purple plague (AuAl2) (Fm-3m), Mg substituting for Al, 6.25% Mg by MS-B86bl -> electronic density of states near the Fermi level (within about 0.4 eV) 0.287 states/eV per atom
Cu2CdSiSe4 (Pmn21), Sn substituting for Se (site 2 of 3), 1 in 16 by HSE06 -> calculated largest gap near EF 0.869 eV, calculated energy of the lowest unoccupied state relative to the highest occupied state 0.869 eV
ordered ZnGa1.5Al1.5 (No. 71) by PBEsol -> softest optical mode frequency at q = 0 (negative if unstable) 42.53 cm⁻¹
radium lutetium molybdenum oxide (Ra2LuMoO6) (No. 225), (110) face, 5.9 Å thin film by r2SCAN+D3(BJ) -> γ_surf 1.46 J/m²
ScAg2Zn intermetallic (No. 63) by PET-OMat-S (machine-learned potential) -> formation energy per atom -0.22 eV/atom
Ni2CuTeS5 (No. 8) by HSE06+D3(BJ) -> calculated band gap Eg 0.00 eV
ordered SnGe0.5Si1.5N4 (No. 9) by MACE-MPA-0 (machine-learned potential) -> volume per atom 13.0 A^3/atom
MoNi8 (I4/mmm) by PBEsol -> compression modulus 243 GPa
scandium indium aluminum nitride (Sc4InAlN6) (No. 6), neutral nitrogen-site vacancy (next to 2 Al, 1 In and 3 Sc), supercell of 24 atoms by PBEsol -> calculated largest gap near EF 0.559 eV, calculated energy of the lowest unoccupied state relative to the highest occupied state 0.000 eV
InGeTe3(100) (No. 11), 11.1 Å thin film by optB86b-vdW (remark: doubtful: it includes the strain energy of another functional's geometry) -> γ_surf 0.26 J/m²
LaAuGa2Al4 intermetallic (No. 123) by HSE06 -> compression modulus 88 GPa
Zr2In intermetallic (No. 12) by PET-MAD-S 1.6 (machine-learned potential) -> volume per atom 22.8 A^3/atom
CuIn intermetallic, (10-10) film, approximately 11 Å thick, with Au on the outermost In sites by PBEsol -> mean nearest-neighbour (NN) spacing 2.572 Å, thickness excluding van der Waals radii 8.825 Å, dNN between a substituted site and the rest of the film 2.542 Å
scandium bismuth sulfide (ScBiS2), (010) film, approximately 7 Å in thickness, {11-20}-oriented with respect to the parent hexagonal axes by HSE06 (remark: doubtful) -> calculated lowest direct band-gap energy E_dir 0.574 eV
magnesium molybdenum oxide (Mg2Mo3O8) (No. 186), gallium substituting for magnesium (6-fold site), 1-in-4 replacement by r2SCAN (remark: doubtful: this method may have relaxed the cell to another structure than the given one) -> substitution energy E_sub 2.31 eV
Te2PtS6 (No. 12) by rev-vdW-DF2 -> volume per atom 23.3 A^3/atom
ordered Ga0.5Al0.5P0.75Sb0.25 (No. 38) by PBEsol -> calculated energy of the lowest unoccupied state relative to the highest occupied state 0.146 eV
Al3PAsSb (No. 21), nitrogen substituting for arsenic, doped with 8.33% nitrogen by HSE06 -> unit cell dimension a 5.738 Å, b-axis lattice constant 17.20 Å, unit cell dimension c 5.721 Å, average nearest-neighbor distance at the 4-coordinate dopant site 2.024 Å, volume change per atom -2.112 %
Mg2Au2Ag intermetallic (No. 127) by r2SCAN+SOC -> electronic density of states near the Fermi level (within about 0.2 eV) 0.308 states/eV per atom
grattarolaite (Fe3PO7) (R3m), F substituting for O (3-fold site), 7.14% F by LDA (remark: not the ground state) -> total spin magnetic moment of the cell 29 μB, largest local magnetic moment (spin contribution) 4.136 μB
PdNi6 intermetallic (No. 166) by PBEsol -> unit cell dimension a 2.520 Å, unit cell dimension c 42.47 Å, density ρ 9.779 g/cm^3, mean nearest-neighbour (NN) spacing 2.449 Å, shortest nearest-neighbor distance 2.433 Å
calcium rhodium germanide (CaRh2Ge2) (No. 129), (100) face, 4.2 Å thin film by SOGGA -> electronic density of states near the Fermi level (within about 0.2 eV) 0.561 states/eV per atom
UPtAl intermetallic (No. 189), (10-10) face, 11.9 Å thin film by LDA -> E_vac − EF 3.36 eV
Hf4Zr3C7 (R3m), neutral C vacancy (site 5 of 7), 42-atom cell by HSE06 -> electronic density of states near the Fermi level (within about 0.4 eV) 0.108 states/eV per atom